Simulation summary

harmonic transition-state theory on rev-vdW-DF2 run on splitting of surface-bound HI into hydrogen and iodine adatoms on the (111) face of iridium precovered with 13.6 fluorine atoms per square nanometer, 1.03 nm² cell (remark: this method missed its lab check on clean surfaces' barriers) finished: log10 kb (s⁻¹ per site, unit coverages) at 300 °C = 6.6
hybrid DFT (HSE06) run on t-phase HfO2 (space group P42/nmc) with 6.25 cation% Mg and 6.25 cation% W, stress-free, one quasi-random Hf28Mg2W2O64 cell (remark: not checked against measurements; the tetragonal cell is distorted, and is tetragonal only on average) finished: one third of the trace of the optical dielectric tensor = 4.38
DFT (PBEsol) run on molybdenum at the coincidence-lattice interface of rhodium (111) with the nitrogen-terminated (111) face of TiN, one solute atom per 1.00 nm², matched at 16:13 surface cells, rotated by 13.9°, TiN strained by -0.4% and -0.4% (remark: the same calculation in r2SCAN missed its lab check; an idealized interface, with no sites tried inside the TiN) finished: Rice-Wang ΔW_sep per solute, solute retained on the cleaved Rh surface (< 0 embrittling) = 0.45 eV
DFT (r2SCAN) run on palladium impurity at the asymmetric Σ9 CSL boundary on (111)/(-1-15), tilted about [1-10], in fcc Cu, substituting on the most open Cu site, one solute atom per 1.00 nm² (remark: this method missed its lab check) finished: energy change on moving the solute from a substitutional site in bulk Cu to the segregation site = -0.26 eV
r2SCAN on HSE06 geometries run on monoclinic HfO2 (P21/c), Ba on Hf's site next to W on Hf's site, charge -2, spin 1, about C1 symmetry, nucleus: Ba with 8 O at 2.35 to 3.34 Å, part of the defect, 3.38 Å from the atom with the most spin (remark: the isotropic part lacks core polarization) finished: isotropic ¹³⁷Ba hyperfine coupling a = 2.86 MHz, anisotropic ¹³⁷Ba hyperfine parameter b (A∥ = a + 2b) = 0.43 MHz
r2SCAN on r2SCAN+rVV10 geometries run on bare Pt(111), Cl atom (in BCl2; bonded to B) of the adsorbed product of the step BCl3 → BCl2* + Cl*, coverage 0.94 per nm² (remark: the program warned about the relaxation's electronic state; the product may have lower forms) finished: Bader charge on Cl in the ground state = -0.67 e, final-state partial charge on Cl from Bader analysis, including the charge of the core hole = -0.03 e, screening electrons gained by the adsorbate with the core hole (Bader count, which overstates charge transfer) = 0.66
r2SCAN+rVV10 run on 6-atom Sn nanocluster on a single-layer 1T-SnS2 nanosheet, unreacted with the surface (remark: this method missed its lab check) finished: flat-lying to heaped or upright conversion energy = 0.07 eV
DD-r2SCAN run on 4H-SiC (P63mc), Ge on Si's site next to O on C's site, in its lowest form at each charge (remark: its two charges lie on unlike sites or axes; not checked against measurements) finished: E(1+/2+) - E_VBM = 1.90 eV, d(ET − EV)/dp, +2/+1 level = 13 meV/GPa, d[EC − ε(+2/+1)]/dP = -10 meV/GPa
HISS run on regular silicon–oxygen bond near the interface of monoclinic HfO2(001) on amorphous SiO2, 0.6 Å into the amorphous SiO2 from interface 1, total charge 0, reaction: Si-O + NH3 → Si-NH2 + H-O (remark: one path at one site in one model; the bonds that change differ from those named; not checked against measurements) finished: ΔEIS vs. neutral site + NH3(g) = -0.05 eV, energy of the transition state with respect to the neutral site plus free NH3 = 1.77 eV, EFS relative to neutral site + NH3(g) = 0.35 eV
hybrid DFT (HSE06) run on cubic In2O3, Zr–vacancy complex (Zr_In–V_In), charge -1, spin 1/2, on the In site with 6 O at a mean 2.18 Å and the In site with 6 O at a mean 2.19 Å, about C1 symmetry, nucleus: O with 4 In at 2.16 to 2.22 Å, 2.66 Å from the atom with the most spin (remark: this charge is never the stable one) finished: oxygen-17 hyperfine interaction tensor eigenvalue closest to zero = 3.54 MHz, ¹⁷O HFC principal value Aii (second largest in magnitude) = 3.89 MHz, principal component of A(¹⁷O) with the largest absolute value = -27.0 MHz, core-polarisation term of the isotropic ¹⁷O HFCC = 8.47 MHz
DFT (r2SCAN) run on gallium zinc oxide (amorphous, 1 Ga per 2 Zn), Zn atom (bonded to 4 O; 2.60 Å from the defect) at interstitial H (charge -1; as a hydroxyl; nearest metals Zn at 2.4 Å, Zn at 2.5 Å, Zn at 2.6 Å, Zn at 2.6 Å and Ga at 3.2 Å) (remark: not checked against measurements; a learned potential made the glass; metals trap two of the electrons, and in HSE06 such forms are almost never as stable as charge +1; includes a lasting rearrangement of the glass; without the cell's charged background, about 0.2 eV higher per unit of positive charge; with the core hole its sign may differ) finished: Zn 1s binding energy shift in the initial-state approximation, relative to the Zn mean in the pristine film = -0.02 eV, Zn 1s BE shift (initial state only, same atom, defective minus pristine) = 0.54 eV
binary-encounter-Bethe (BEB) theory on G0W0 levels//ωB97X-D3(BJ) run on gaseous WCl5(NMe3), name: pentachloro(trimethylamine)tungsten (remark: not checked against measurements) finished: maximum total electron-impact ionization cross section = 34.2 Å², peak position of the electron-impact ionization cross section = 70 eV
LAK on r2SCAN geometries run on indium gallium oxide (amorphous, 2 In per 1 Ga), In atom (bonded to 5 O; 3.74 Å from the defect) (the lower in coupling of 2 such) at an O vacancy holding two H (charge 0; as two H on metals; the missing O was bonded to 2 In and 1 Ga; nearest metals Ga at 1.9 Å, In at 2.0 Å, In at 2.1 Å, In at 3.4 Å and In at 3.8 Å) (remark: such values missed their lab check, which had only other elements; a learned potential made the glass; the structure isn't a minimum in HSE06; includes a lasting rearrangement of the glass) finished: ¹¹⁵In nuclear quadrupole coupling constant (C_Q) = -359 MHz
RPBE run on intergranular diffusion of Ge along the Σ5 (310)[001] symmetrical tilt boundary in fcc Au (remark: the same calculation in r2SCAN missed its lab check) finished: ΔQ + E_seg for the direction of lowest activation energy, with ΔQ = Qgb − Q_bulk = -0.45 eV
RPBE//rev-vdW-DF2 run on bond-breaking step MoO2Br2* → MoOBr2* + O* on silicon-precovered molybdenum (110), 10.7 Si nm⁻², 1.12 nm² cell finished: apparent activation barrier, referenced to the gas-phase reactant = 0.41 eV
PBEsol at r2SCAN's lattice run on HfZrO4 (Pc), Si–vacancy complex (Si_Hf–V_O), polar orthorhombic phase, Hf and Zr in alternate (001) planes, charge 0, at a 3-fold site of O, C1 symmetry, atom: the defect's Si, with 3 O and 1 Hf as neighbours (remark: the structure may be metastable in r2SCAN) finished: largest wavenumber from the one-atom partial Hessian (rest of the lattice frozen) = 481 cm^-1
DFT (PBEsol) run on GaAs(110), with one OH on each top Ga and one H on each top As, band of the O-H stretch of OH bonded to Ga (the lower in wavenumber of 2 such; one mode per cell) at the reacting site after the step O-H* + SiMe3(NMe2) → O-SiMe3* + HNMe2, 1.4 nm² cell (remark: the product may have lower forms) finished: harmonic frequency = 3490 cm^-1
r2SCAN on r2SCAN+rVV10 geometries run on a-Si:H with 10 at.% H (H12Si108 model), reaction Si-Si + H2S → Si-SH + H-Si of one molecule with one Si-Si bond, at one 2.35 Å bond picked for a low transition state, with the attacked Si bonded to 4 Si, and the leaving Si to 4 Si at angles of 99°, 104° and 119° to the bond (remark: barely checked against measurements; a learned potential made the glass; probably about 0.2 eV too low, to judge by coupled cluster on molecules; the highest of 2 saddles) finished: activation energy relative to the molecule's lowest-energy state next to the bond = 0.77 eV
rev-vdW-DF2 run on bare wurtzite ZnO(10-10), ordered monolayer of the carboxylic acid C12H24O3 (R-COOH → RCOO* + H*, R = 11-hydroxyundecyl, H* on a surface anion) (remark: not checked against measurements; a small difference, which magnifies errors) finished: differential reaction energy per molecule from 2.98 to 3.98 molecules/nm² (negative = favorable) = -2.1 eV, differential reaction energy per molecule from 3.98 to 4.47 molecules/nm² (negative = favorable) = -2.8 eV
HSE06 on r2SCAN geometries run on gallium zinc oxide (amorphous, 2 Ga per 1 Zn), Ga atom (bonded to 4 O at 1.83 to 1.98 Å), defect-free, quenched sample 7 (remark: such values missed their lab check; a learned potential made the glass) finished: ⁷¹Ga QCC (C_Q) = 26.5 MHz
r2SCAN molecular dynamics run on rearranged form of amorphous Al2O3 with F, then modified (O replaced by 2 F: 5.4 per nm²), recoil ejection of AlF from the surface, kick along the outward normal to the group AlF as a whole with ligands that it shared with its neighbours, which has 1 Al-O, 3 Al-F and 1 F-Al bonds to the surface and whose Al lies 2.14 Å below the highest atom, 1.11 nm² cell at 0 K, one trajectory after a recoil of 13.33 eV, the departing fragment being the kicked atoms with any ligands that hung on them, less any that have broken away (remark: a learned potential made the glass) finished: restoring force on the departing fragment at 91.34 fs = -0.24 eV/Å, restoring force on the departing fragment at 117.52 fs = 1.02 eV/Å, restoring force on the departing fragment at 278.93 fs = -1.77 eV/Å
DFT (r2SCAN) run on a-In–Ga–Zn–O with cation ratio In:Ga:Zn = 10:1:1, O atom (bonded to 3 In and 1 Ga; 3.15 Å from the defect) at interstitial H (charge -1; as a hydroxyl; nearest metals In at 2.6 Å, In at 2.6 Å, In at 2.8 Å, In at 2.9 Å and Zn at 2.9 Å) (remark: not checked against measurements; a learned potential made the glass; metals trap two of the electrons, and in HSE06 such forms are almost never as stable as charge +1; includes a lasting rearrangement of the glass; without the cell's charged background, about 0.2 eV higher per unit of positive charge; with the core hole its sign may differ) finished: O 1s binding energy shift in the initial-state approximation, relative to the O mean in the pristine film = 0.21 eV, O 1s BE shift (initial state only, same atom, defective minus pristine) = -0.05 eV
ωB97M-V/SMD//B3LYP-D4 with no outer waters run on neutral complex [CrO3(H3PO4)] in water, tetrahedral, singlet, ligand bound by 1 phosphoryl O, protonated at phosphoryl O ×3; ligand, in any protonation state: phosphate finished: HOMO energy = -10.903 eV, lowest unoccupied molecular orbital (LUMO) energy (state may be diffuse) = -0.816 eV, continuum solvation free energy ΔG_solv = -132.5 kJ mol⁻¹, dipole moment = 13.72 D
harmonic transition-state theory on rev-vdW-DF2 run on SiH3N(CH3)2* scission to SiH2N(CH3)2* + H* on Si-terminated IrSi (011) (axis convention b < a < c) precovered by 5.1 F nm⁻², 1.57 nm² cell (remark: this method missed its lab check on clean surfaces' barriers; any barrier to entering the layer is left out; only an estimate, as no saddle converged; may be too fast, as any rise to the separated fragments isn't counted) finished: log10(reaction probability per collision from the gas) at 300 °C, site blocking by the layer ignored = 0.0